formula  symmetry  case  method  remark  result
H₂PO₄⁻-mediated Si–O bond scission in the SiO₂ model cluster SiF₃-OSiH₃ in water  -  3 additional explicit waters, etchant concentration 1 mol/L, associative mechanism, alternative to the lowest-energy path located  ωB97M-V/SMD//B3LYP-D4  this method missed its lab check  Gibbs energy barrier at 25 °C (largest rise from the reactants or any minimum reached first) 32.4 kJ/mol
H-covered diamond(001)-2×1  -  neutral P atom on C's site, 1.01 nm² surface cell  RPBE//r2SCAN+rVV10  r2SCAN+rVV10 missed its lab check; a carrier lies partly on the slab's underside; its electronic state is in doubt  segregation energy from the ninth atomic layer to the second atomic layer (negative if favourable) -2.12 eV; segregation energy from the ninth atomic layer to the third atomic layer (between the dimer rows) (negative if favourable) -1.47 eV; segregation energy from the ninth atomic layer to the third atomic layer (under a dimer row) (negative if favourable) 0.20 eV; segregation energy from the ninth atomic layer to the fourth atomic layer (between the dimer rows) (negative if favourable) -0.82 eV; segregation energy from the ninth atomic layer to the fourth atomic layer (under a dimer row) (negative if favourable) 0.42 eV; segregation energy from the ninth atomic layer to the sixth atomic layer (negative if favourable) -0.04 eV
Si(001) with an overlayer of SiO₂ (model 3)  -  Si atom (bonded to 1 P at 2.30 Å and 3 Si at 2.36 to 2.41 Å; bonded to the added P; 2.1 Å into the Si from the interface) at a Si dangling bond (backed by three Si, a centre of the Pb family) with P in place of the Si (charge 0; 0.8 Å into the Si from the interface) in a stack  r2SCAN ΔSCF on HSE06 geometries  atoms' shifts narrowly missed their lab check; one small model of the interface; the frozen core made Si's shifts 12% too large in test molecules  core-level Si 2p binding-energy shift (relative to the same atom without the defect) 0.36 eV
acetone adsorbed on bare Ir(111)  -  molecular adsorption, coverage 0.98 nm⁻²  r2SCAN+rVV10  -  deformation energy of the surface 0.07 eV; deformation energy of the adsorbate 0.10 eV; interaction energy of the deformed adsorbate and surface -1.09 eV; nonlocal dispersion term of the adsorption energy -0.37 eV
wurtzite ZnO  P6₃mc  hafnium-on-zinc substitution, charge +2, atom: O with 1 Hf at 1.97 Å and 3 Zn at 2.08 Å, 2.0 Å from the defect  PBEsol ΔSCF on r2SCAN geometries  such values missed their lab check  core-level O 1s binding-energy shift (relative to the perfect crystal) 1.48 eV
the reaction Al(CH3)Br* → AlBr* + CH3* on Al/Sc-terminated Al3Sc(111)  -  -  RPBE//rev-vdW-DF2  -  activation barrier from the adsorbed reactant 1.20 eV
gas-phase dissociative electron attachment e⁻ + InH2(NHtBu) → InH2 + NHtBu⁻  -  -  r2SCAN-D4//ωB97X-D3(BJ)  not checked against measurements  thermochemical threshold energy at 0 K 2.17 eV
amorphous SiO₂ surface with an OH density of 4.1 nm⁻²  -  reaction O-H* + Ru(EtCp)(dmpd) → O-Ru(EtCp)* + Hdmpd (Ru(EtCp)(dmpd) = (2,4-dimethylpentadienyl)(ethylcyclopentadienyl)ruthenium) at a full inhibitor layer of trimethoxy(propyl)silane (bound by Si(nPr)(OMe)3 + H* → SiC5H13O2* + CH4O; 2.8 per nm²), less one molecule per cell,, 1.45 nm² supercell  r2SCAN+rVV10  not checked against measurements; one patch of a glass that a learned potential made; the slab has a lower form  transition-state energy (relative to the separated reactants) 0.22 eV; activation barrier (from the adsorbed state) 1.14 eV; shift of the transition-state energy by the inhibitor (inhibited less uninhibited surface, each at its best site) 0.77 eV; reaction energy (from the separated reactants to the adsorbed products) 0.00 eV; reaction energy (from the separated reactants to the separated products) 1.47 eV
amorphous In-Ga-Zn-O (In:Ga:Zn = 5:1:6)  -  Zn atom (bonded to 4 O; 2.96 Å from the defect) at an O vacancy (charge +2; the missing O was bonded to 1 In, 1 Ga and 2 Zn; nearest metals Zn at 2.0 Å, Ga at 2.1 Å, In at 2.3 Å, Zn at 2.8 Å and Zn at 3.0 Å)  HSE06 on r2SCAN geometries  such values missed their lab check; a learned potential made the glass  quadrupole coupling C_Q of ⁶⁷Zn 21.2 MHz
heavily doped InGaZnO₄ (R3m) in which 1.4×10²¹ zirconium atoms per cm³ replace 11.1% of the indium atoms  -  crystalline, Ga and Zn in distinct layers, ordered neutral dopants, lattice constants fixed at pristine r2SCAN values, SOC neglected  r2SCAN  the same calculation in HSE06 missed its lab check  calculated change in the band gap on doping (between the host-like band edges) 0.076 eV
otherwise clean AlN(10-10)  -  reaction NH3(g) + H* → NH2* + H2(g) (exchange with a surface group; the molecule's H atom bonds to the surface group's H atom, and the rest of the molecule stays on the surface) at a surface Al atom, 1.23 nm² cell  r2SCAN+rVV10  not checked against measurements  adsorption energy before reaction (negative if bound) -2.10 eV; reaction energy (from the separated reactants to the separated products) -0.81 eV; reaction energy (from the separated reactants to the adsorbed products, before desorption) -1.10 eV; desorption energy of the gaseous product 0.28 eV
surface reaction TiF₃* → TiF₂* + F* on the Al-terminated γ-TiAl(110) surface  -  -  harmonic transition-state theory on optB88-vdW//rev-vdW-DF2  the same calculation in rev-vdW-DF2 missed its lab check on barriers  log10 of the forward rate constant in s⁻¹ (200 °C) 5.6; log10 of the forward rate constant in s⁻¹ (300 °C) 6.9; log10 of the forward rate constant in s⁻¹ (400 °C) 7.8; log10 of the backward rate constant in s⁻¹ (300 °C, per site at unit coverages) 10.6